Computed values

According to DFT (r2SCAN), Ga7PAs4Sb2 in R3m, rhombohedral (cell parameters taken from In7PAs4Sb2) has a bulk modulus B of 19 GPa.